We ran PBEsol on Cr8Co6PdPt in P2/m and found that its polycrystalline P-wave velocity is 6.177 km s⁻¹, its S-wave velocity of the polycrystalline material is 3.314 km s⁻¹ and its θ_D from the mean sound velocity is 482.3 K. We ran PBEsol on FePd4Ni4 in C2/m, monoclinic and found that its polycrystalline P-wave velocity is 5.509 km s⁻¹, its S-wave velocity of the polycrystalline material is 2.816 km s⁻¹ and its θ_D from the mean sound velocity is 404.6 K. We ran PET-OMat-S (machine-learned potential) on Co2GaGe in Fm-3m, cubic (at the lattice parameters of Co2AlGe) and found that its polycrystalline P-wave velocity is 5.202 km s⁻¹, its S-wave velocity of the polycrystalline material is 2.380 km s⁻¹ and its θ_D from the mean sound velocity is 349.9 K. We ran MACE-MPA-0 (machine-learned potential) on NaNdTa2O6 in Fm-3m and found that its polycrystalline P-wave velocity is 5.983 km s⁻¹, its S-wave velocity of the polycrystalline material is 2.786 km s⁻¹ and its θ_D from the mean sound velocity is 397.8 K. We ran MACE-MPA-0 (machine-learned potential) on VAl4 in Im-3m, cubic and found that its polycrystalline P-wave velocity is 6.341 km s⁻¹, its S-wave velocity of the polycrystalline material is 3.330 km s⁻¹ and its θ_D from the mean sound velocity is 409.9 K. When Ga3AlN3P in Ima2, orthorhombic is calculated with MACE-MPA-0+D3(BJ) (machine-learned potential), the polycrystalline P-wave velocity is 6.304 km s⁻¹, the S-wave velocity of the polycrystalline material is 3.443 km s⁻¹ and the θ_D from the mean sound velocity is 484.5 K. When AgTaO3 in Pm-3m is calculated with PET-OMat-S (machine-learned potential), the polycrystalline P-wave velocity is 5.971 km s⁻¹, the S-wave velocity of the polycrystalline material is 3.069 km s⁻¹ and the θ_D from the mean sound velocity is 437.8 K. We ran LDA on MgZrCoIn in F-43m (on the lattice of MgZrIrIn) and found that its polycrystalline P-wave velocity is 4.527 km s⁻¹, its S-wave velocity of the polycrystalline material is 2.292 km s⁻¹ and its θ_D from the mean sound velocity is 296.1 K. We ran SevenNet-0 (machine-learned potential) on V6WSi in Pm-3 and found that its polycrystalline P-wave velocity is 5.860 km s⁻¹, its S-wave velocity of the polycrystalline material is 2.437 km s⁻¹ and its θ_D from the mean sound velocity is 342.6 K. We ran MACE-MPA-0 (machine-learned potential) on Rb2RuI6 in Fm-3m, cubic and found that its polycrystalline P-wave velocity is 1.688 km s⁻¹, its S-wave velocity of the polycrystalline material is 0.916 km s⁻¹ and its θ_D from the mean sound velocity is 87.59 K. When double perovskite Cs2NaBiBr6 is calculated with PET-MAD-S 1.6+D3(BJ) (machine-learned potential), the polycrystalline P-wave velocity is 2.680 km s⁻¹, the S-wave velocity of the polycrystalline material is 1.506 km s⁻¹ and the θ_D from the mean sound velocity is 150.3 K. When MoCd6 in Fm-3m is calculated with vdW-DF-cx, the polycrystalline P-wave velocity is 3.986 km s⁻¹, the S-wave velocity of the polycrystalline material is 2.132 km s⁻¹ and the θ_D from the mean sound velocity is 256.9 K. When CrCo2Sn in Fm-3m is calculated with MACE-MPA-0 (machine-learned potential), the polycrystalline P-wave velocity is 5.062 km s⁻¹, the S-wave velocity of the polycrystalline material is 2.490 km s⁻¹ and the θ_D from the mean sound velocity is 351.0 K. We ran PBEsol on VCo3 in I4/mmm, tetragonal and found that its polycrystalline P-wave velocity is 6.719 km s⁻¹, its S-wave velocity of the polycrystalline material is 3.768 km s⁻¹ and its θ_D from the mean sound velocity is 568.4 K. When CrFe3 in Pm-3n, cubic is calculated with PET-OMat-S (machine-learned potential), the polycrystalline P-wave velocity is 6.651 km s⁻¹, the S-wave velocity of the polycrystalline material is 3.515 km s⁻¹ and the θ_D from the mean sound velocity is 515.1 K. We ran r²SCAN on NbMoIr2Co4 in Amm2, orthorhombic and found that its polycrystalline P-wave velocity is 5.769 km s⁻¹, its S-wave velocity of the polycrystalline material is 3.225 km s⁻¹ and its θ_D from the mean sound velocity is 456.0 K. When LuCr4Cu3O12 in Im-3, cubic is calculated with SevenNet-0 (machine-learned potential), the polycrystalline P-wave velocity is 6.738 km s⁻¹, the S-wave velocity of the polycrystalline material is 3.156 km s⁻¹ and the θ_D from the mean sound velocity is 490.9 K. We ran HSE06 on W3Pt in Pm-3n (on the lattice of V3Pt) and found that its polycrystalline P-wave velocity is 5.919 km s⁻¹, its S-wave velocity of the polycrystalline material is 2.717 km s⁻¹ and its θ_D from the mean sound velocity is 382.7 K. We ran PBEsol on MoMnAs in P-43m, cubic and found that its polycrystalline P-wave velocity is 5.966 km s⁻¹, its S-wave velocity of the polycrystalline material is 3.007 km s⁻¹ and its θ_D from the mean sound velocity is 406.3 K. When Ga3BP4 in I-42m, tetragonal (ordered, space group I-42m) is calculated with GFN1-xTB (tight binding), the polycrystalline P-wave velocity is 6.261 km s⁻¹, the S-wave velocity of the polycrystalline material is 3.561 km s⁻¹ and the θ_D from the mean sound velocity is 436.9 K. We ran r²SCAN on Li2GeTe3 in P1 and found that its polycrystalline P-wave velocity is 2.549 km s⁻¹, its S-wave velocity of the polycrystalline material is 1.381 km s⁻¹ and its θ_D from the mean sound velocity is 148.6 K. When FePt2Zn in P4/mmm, tetragonal is calculated with PBEsol, the polycrystalline P-wave velocity is 4.657 km s⁻¹, the S-wave velocity of the polycrystalline material is 2.395 km s⁻¹ and the θ_D from the mean sound velocity is 333.6 K. We ran PBEsol on K2LiCrH6 in P-3m1, trigonal and found that its polycrystalline P-wave velocity is 4.174 km s⁻¹, its S-wave velocity of the polycrystalline material is 2.388 km s⁻¹ and its θ_D from the mean sound velocity is 330.3 K. When antifluorite Li2Te in Fm-3m is calculated with MACE-MPA-0 (machine-learned potential), the polycrystalline P-wave velocity is 3.955 km s⁻¹, the S-wave velocity of the polycrystalline material is 2.475 km s⁻¹ and the θ_D from the mean sound velocity is 285.2 K. When Lu4AsP3 in Pm-3m is calculated with r²SCAN, the polycrystalline P-wave velocity is 4.719 km s⁻¹, the S-wave velocity of the polycrystalline material is 2.909 km s⁻¹ and the θ_D from the mean sound velocity is 343.8 K. We ran MACE-MPA-0 (machine-learned potential) on rock salt ZrC and found that its polycrystalline P-wave velocity is 9.022 km s⁻¹, its S-wave velocity of the polycrystalline material is 5.383 km s⁻¹ and its θ_D from the mean sound velocity is 750.2 K. As measured, it has a longitudinal speed of sound of 8.24 km/s (298 K) and a Debye temperature of 649 K (calorimetric, per gram-atom basis, average or preferred value, low-temperature heat capacity). We ran r²SCAN on MnFe4Pt3Co4 in Pmmm, orthorhombic and found that its polycrystalline P-wave velocity is 4.752 km s⁻¹, its S-wave velocity of the polycrystalline material is 2.271 km s⁻¹ and its θ_D from the mean sound velocity is 324.6 K. We ran PBEsol on Au3PSe4 in Pmn21 (remark: doubtful) and found that its polycrystalline P-wave velocity is 2.753 km s⁻¹, its S-wave velocity of the polycrystalline material is 1.118 km s⁻¹ and its θ_D from the mean sound velocity is 131.9 K. When MnFe2Si3 in Cmmm (on the lattice of MnFe2Ge3) is calculated with r²SCAN, the polycrystalline P-wave velocity is 6.070 km s⁻¹, the S-wave velocity of the polycrystalline material is 3.855 km s⁻¹ and the θ_D from the mean sound velocity is 514.1 K. When Pt7Al in Fm-3m, cubic is calculated with PBEsol, the polycrystalline P-wave velocity is 4.386 km s⁻¹, the S-wave velocity of the polycrystalline material is 2.004 km s⁻¹ and the θ_D from the mean sound velocity is 273.7 K. We ran PBEsol on Mn4CoPtNi4 in P4/m, tetragonal (remark: not the ground state) and found that its polycrystalline P-wave velocity is 5.467 km s⁻¹, its S-wave velocity of the polycrystalline material is 3.017 km s⁻¹ and its θ_D from the mean sound velocity is 441.8 K. We ran PET-OMat-S (machine-learned potential) on HfAu4Zn in F-43m, cubic (at the lattice parameters of HfCu4Zn) and found that its polycrystalline P-wave velocity is 5.956 km s⁻¹, its S-wave velocity of the polycrystalline material is 2.453 km s⁻¹ and its θ_D from the mean sound velocity is 345.2 K.